Computed values

Q: What does MACE-MPA-0 (machine-learned potential) give for Ni2PtAl3 [P3m1]?
A: The polycrystalline shear modulus in the Voigt-Reuss-Hill approximation is 50.10 GPa, the isotropic Young's modulus in the Voigt–Reuss–Hill (VRH) scheme is 134.2 GPa, the elastic stiffness coefficient c11 is 178.7 GPa, the elastic stiffness coefficient c12 is 105.7 GPa, the elastic stiffness coefficient c13 is 99.61 GPa and the elastic stiffness coefficient c33 is 316.4 GPa.

Q: What does DFT (PBEsol) give for HP-bismuth oxide [P31c]?
A: The effective mass of electrons is 0.32 m0.